{"compound": "amorphous InGaZnO4 cooled from the melt at 3 K/ps", "system": "O atom (bonded to 1 In, 2 Ga and 1 Zn at 1.86 to 2.35 Å), undefected host, quenched structure no. 7", "method": "LAK on r2SCAN geometries", "remark": "such values missed their lab check; a learned potential made the glass", "¹⁷O C_Q [MHz]": 2.81}